First-principles data

According to r2SCAN ΔSCF, a Zn atom (neighbours O at 1.94, 1.96, 2.01, 2.14 and 2.23 Å; nearest metal Ga at 2.75 Å) in amorphous multicomponent oxide with In, Ga and Zn cations in a mole ratio of 1:4:1 (melt-quench model no. 6, without defects) (remark: not checked against measurements; a learned potential made the glass) has a Zn 2p binding energy relative to the average for zinc in the defect-free film of -0.09 eV.
At the DD-r2SCAN level, Si-site C adjacent to a N vacancy defect (C(Si)–Vac(N)) in β-silicon nitride in P6_3/m (N site in a shell of 3 Si, mean radius 1.73 Å, charge states +3 and +2 with net moments of 0 μB and 1 μB respectively) (remark: one charge is never the lowest (negative U)) shows a configuration coordinate displacement ΔQ for the +3/+2 transition of 3.98 amu^½ Å and a largest shift in atomic position between the relaxed +3 and +2 charge states of 0.51 Å.
At the r2SCAN level, Si on Hf's site next to W on Hf's site in monoclinic HfO2 in P21/c (charge +2, atom: Si with 4 O at 1.64 to 1.72 Å, part of the defect) shows a ground-state Bader charge of Si of 3.16 e.
According to RPBE on rescaled r2SCAN geometries, the complex of two manganese atoms replacing two aluminum atoms in ruthenium aluminide in Pm-3m (CsCl-type, 108 sites, relaxed pair distance 5.18 Å, unrelaxed site spacing 5.17 Å, sharing 1 host nearest neighbour, parallel spins) (remark: not checked against measurements; the lone Mn would take another site where the host is poor in Ru) has a pair binding energy (positive when binding is favorable) of -0.012 eV.
At the harmonic transition-state theory on rev-vdW-DF2 level, the reaction Ir(cyclo[CCHCHCHCH])(cod)* → Ir(cod)* + cyclo[CCHCHCHCH]* on Ir(111) (cod: 1,5-cyclooctadiene) (remark: this method missed its lab check on barriers; an adsorbate's ring lies on the surface, and has nearly left its metal; the saddle has no imaginary mode on a rigid slab) shows a lg(k_fwd/s⁻¹) at 200 °C of 6.7, a lg(k_fwd/s⁻¹) at 300 °C of 7.9 and a lg(k_fwd/s⁻¹) at 400 °C of 8.7.
According to r2SCAN, an In atom (bonded to 6 O; 2.57 Å from the defect) at interstitial H (charge -1; as a hydroxyl; nearest metals Zn at 2.3 Å, Zn at 2.4 Å, In at 2.6 Å, Ga at 2.6 Å and Ga at 2.7 Å) in amorphous multicomponent oxide with In, Ga and Zn cations in a mole ratio of 2:3:1 (remark: such values missed their lab check, which had only other elements; a learned potential made the glass; metals trap two of the electrons, and in HSE06 such forms are almost never as stable as charge +1; includes a lasting rearrangement of the glass) has a ¹¹⁵In quadrupolar coupling constant C_Q of -115 MHz and a quadrupole asymmetry parameter η of 0.88.
According to PBEsol on HSE06 geometries, interstitial H (charge +1; 0.9 Å into the Si from the Si/SiO2 interface at the channel's upper face; nearest its centre are H at 0.0 Å, Si at 1.6 Å and Si at 1.6 Å) in a stack of HfO2/SiO2/(001) Si heterostructure (remark: atoms' shifts narrowly missed their lab check; one small model of the interface) has an average initial-state Si 2p BE shift due to the defect for 2 atoms 1.6 Å from its center of 1.05 eV, a defect-induced initial-state O 1s core-level shift for one atom 2.4 Å from the defect center of 0.78 eV, a defect-induced initial-state O 1s core-level shift for one atom 2.5 Å from the defect center of 0.81 eV, an average initial-state Si 2p BE shift due to the defect for 2 atoms 3.1 Å from its center of 0.33 eV and an initial-state ΔBE(Si 2p) due to the defect (single atom, lower ΔBE of 2 site types 3.2 Å from defect center) of 0.39 eV.
At the HSE06 level, Ga on Al's site next to Ti on Al's site in wurtzite AlN in P63mc (charge 0, spin 1/2, about C1 symmetry, nucleus: Ga with 4 N at 1.93 to 1.96 Å, part of the defect, 3.19 Å from the atom with the most spin) shows a spin-up minus spin-down electron count in the atom's Voronoi cell of 0.008 electrons, a net s-electron spin within the atom's projector augmented-wave sphere of 0.003 electrons, an integrated p spin density inside the atomic PAW sphere of 0.004 electrons and an atomic d spin population ρd (PAW sphere) of 0.001 electrons.
According to r2SCAN on HSE06 geometries, Si on Hf's site next to Ti on Hf's site in HfSiO4 in I41/amd (charge +1, spin 1/2, about C1 symmetry, nucleus: O with 1 Si at 1.68 Å and 1 Hf at 2.16 Å, with the most spin) (remark: in a test radical the isotropic part was over 25% off the all-electron value) has a ¹⁷O isotropic hyperfine coupling constant of -86.2 MHz and a ¹⁷O dipolar hyperfine coupling T (A∥ = a_iso + 2T) of -104 MHz.
According to HISS, nitrogen vacancy (V_N) in the vicinity of the Si3N4/GaN(1-100) interface (distance from interface 2 into GaN = 1.6 Å, 4 bonds to Ga) (remark: one site in one model; a metastable level in HSE06; the same calculation in HSE06 missed its lab check) has a (+2/+1) charge transition level above the VBM of GaN of 1.11 eV.
According to harmonic transition-state theory on optB88-vdW//rev-vdW-DF2, the reaction MoCp2Cl2* → MoCp2Cl* + Cl* on Mo(110) precovered with 9.1 NH per nm² (lateral cell area: 1.75 nm²) (remark: the same calculation in rev-vdW-DF2 missed its lab check on clean surfaces' barriers; the layer has a lower arrangement that the search missed; the layer rearranges into a higher form than its reference, and a lower one may exist; any barrier to entering the layer is left out; may be too fast, as any rise to the separated fragments isn't counted) has a log10(reaction probability per collision from the gas) at 300 °C, site blocking by the layer ignored of 0.0.
At the HISS level, an O vacancy with added H near the interface of amorphous ZrO2 on amorphous Al2O3 (5.4 Å into the amorphous ZrO2 from interface 1) (remark: one site in one model; the glass itself may hold the carrier; includes a wider rearrangement of the stack; its depth differs with its charge; the same calculation in HSE06 missed its lab check) shows a (+1/-1) charge transition level above the VBM of amorphous ZrO2 of 5.01 eV.
At the HSE06 on r2SCAN geometries level, interstitial Ru in a-SiCN:H with 21 at.% H (averaged over the lowest-energy site in each cell) (remark: not checked against measurements; the glass is a bond-switching model; charge or spin leaves the guest in some cells; an electronic state is unsure; the guest binds to a flaw of the glass in some cells) shows an E(0/+1) - E_VBM of 0.85 eV.
At the ωB97M-V/SMD//B3LYP-D4 level, the Ge-Ge bond oxidation of GeH2(OH)-GeH3 (germanium cluster model) by H2O2 with HCl in aqueous solution (3 more explicit waters, c(etchant) = 1 mol/L, etchant preassembled, oxidation in multiple steps) (remark: this method missed its lab check) shows a relative Gibbs energy of the pre-reactive complex (25 °C, separated reactants as zero) of 13.6 kJ/mol, a Gibbs free energy of the first intermediate (adduct) relative to the separated reactants at 25 °C of 13.4 kJ/mol, a ΔG(separated reactants → TS2) at 25 °C (H transfer) of 22.5 kJ/mol, a ΔG(IM2) relative to isolated reactants (adduct, T = 25 °C) of 20.0 kJ/mol and a product-complex free energy at 25 °C, referenced to the free reactants of -371.5 kJ/mol.
At the r2SCAN+rVV10 level, a bilayer of WSiGeN4 (N-Ge-N-W-N-Si-N from the bottom) on WSiGeN4 (N-Si-N-W-N-Ge-N from the bottom) in AbBcBbA BcCaCcB stacking (anion positions in capital letters, lowest atomic plane first) (remark: not checked against measurements) shows a valence band edge Ev at the zone centre relative to the vacuum above the top surface of -4.880 eV, a layer-projected weight of the valence band maximum (VBM) on layer 1 from the bottom of 69 %, a layer-projected weight of the valence band maximum (VBM) on layer 2 from the bottom of 31 %, a CBM energy at the K point referenced to the top-surface vacuum level of -3.245 eV, a layer-resolved CBM weight (layer 1, numbered bottom to top) of 0.00 % and a layer-resolved CBM weight (layer 2, numbered bottom to top) of 100 %.
At the r2SCAN level, an O atom (bonded to 3 In and 1 Ga; 2.77 Å from the defect) at an O vacancy holding two H (charge 0; as two H on metals; the missing O was bonded to 3 In and 1 Zn; nearest metals In at 2.2 Å, Zn at 2.2 Å, In at 2.3 Å, In at 2.5 Å and Ga at 3.2 Å) in amorphous multicomponent oxide with In, Ga and Zn cations in a mole ratio of 4:1:1 (remark: such values missed their lab check; a learned potential made the glass) shows a ¹⁷O QCC (C_Q) of 3.07 MHz and a quadrupole asymmetry parameter η of 0.12.
According to HSE06 on r2SCAN geometries, an O atom (bonded to 1 Ga and 3 Zn; to 1 Ga and 2 Zn without the defect; 3.53 Å from the defect) at interstitial H (charge -1; as a hydroxyl; nearest metals Zn at 2.4 Å, In at 2.6 Å, Ga at 2.6 Å, Ga at 2.6 Å and Zn at 2.7 Å) in amorphous multicomponent oxide with In, Ga and Zn cations in a mole ratio of 1:3:6 (remark: such values missed their lab check; a learned potential made the glass; metals trap two of the electrons, and in HSE06 such forms are almost never as stable as charge +1) has a ¹⁷O QCC (C_Q) of 1.93 MHz.
According to r2SCAN, chlorine diffusion along the CSL heterointerface of Cu(111) and Al-terminated α-phase Al2O3(0001) (commensurate 13:4 interface supercell, rotated 13.9°, Al2O3 strained -4.2%/-4.2%) (remark: this method missed its lab check; an idealized interface; metastable, as the host can rebuild around the defect; the cell's two interfaces act on each other across the thin layer) has an energy of the Cl interstitial/interstitialcy relative to the lowest-energy Cl configuration there of 0.81 eV.
At the HSE06-D3(BJ)//r2SCAN+rVV10 with a ωB97M-V cluster correction level, the reaction I* + H* → HI(g) (recombinative desorption) at neighbouring atoms of two dimers in one row (Ge-I and Sn-H) on otherwise H-passivated Ge(001)-2×1 surface (lateral cell area of 2.56 nm²) (remark: r2SCAN+rVV10 missed its lab check on barriers; no saddle was found) shows an activation energy of 2.42 eV.
According to RPBE, an isolated W adatom on Ru(0001) with 25% Cr in the top layer (remark: not checked against measurements; the added element's arrangement is assumed) has an adatom migration barrier for hopping in the most favourable direction of 0.874 eV.
According to PBEsol (partly with r2SCAN force constants) + T-matrix and Boltzmann transport, Ge-site Cr (Cr(Ge)) in zinc-blende Ge0.5Si0.5 in F-43m (ordered model, q = -1, spin moment 3 μB, without phonon-carrier scattering, n_def = 1×10²⁰ cm⁻³) (remark: the same calculation in r2SCAN missed its lab check on dopants that give free carriers; leaves out scattering by the defect's spin or reorientation; rough, as its electronic state depends on the k-points; the real, disordered material conducts heat much less well) has an average phonon-defect scattering rate at 0.5 THz due to force-constant changes only of 3.2 ns⁻¹, an average phonon-defect scattering rate at 1 THz due to force-constant changes only of 830 ns⁻¹, an average phonon-defect scattering rate at 1.5 THz due to force-constant changes only of 49 ns⁻¹, an average phonon-defect scattering rate at 2 THz due to force-constant changes only of 58 ns⁻¹, an average phonon-defect scattering rate at 3 THz due to force-constant changes only of 83 ns⁻¹ and an average phonon-defect scattering rate at 4 THz due to force-constant changes only of 76 ns⁻¹.
At the ωB97X-D3(BJ) level, gas-phase oxidative addition of SiH4 at Ru(cod)(CO)2 to form RuH(SiH3)(cod)(CO)2 (cod: 1,5-cyclooctadiene) shows a d(Si–H) of the broken bond in the product of 2.37 Å and a Mayer bond order of the broken Si-H bond in the product of 0.12.
According to HSE06, a vacancy of F next to a vacancy of F in CaF2 in Fm-3m (in its lowest form at each charge) (remark: the supercell may bias an open shell's anisotropy; not checked against measurements) has a lowest (most negative or least positive) strain derivative of the formation energy among defect orientations, (001) biaxial tension, charge state -1, Fermi level at the valence band maximum of -83 meV/%, an upper bound over defect orientations of the formation energy change per unit tensile biaxial strain in the (001) plane, charge -1, Fermi level at VBM of -70 meV/%, a dE_f/dε for uniaxial stress ∥ [110] (ε > 0 in tension, q = -1, EF = E_VBM, min. over orientations) of -30 meV/% and a max ∂E_form/∂ε for [110] uniaxial stress, tension positive, maximum taken over orientations, charge state q = -1, εF = VBM of -12 meV/%.
At the HSE06 level, Ga-site Fe adjacent to N-site O (Fe(Ga)–O(N)) in α-gallium nitride (charge +1, spin 5/2, about Cs symmetry, nucleus: Ga with 4 N at 1.94 to 1.96 Å, 3.17 Å from the atom with the most spin, mean of 2 alike) shows a CQ(⁶⁹Ga) of 5.94 MHz, a η of 0.58, a spin-up minus spin-down electron count in the atom's Voronoi cell of 0.009 electrons, a net s-electron spin within the atom's projector augmented-wave sphere of 0.002 electrons, an integrated p spin density inside the atomic PAW sphere of 0.004 electrons and an atomic d spin population ρd (PAW sphere) of 0.004 electrons.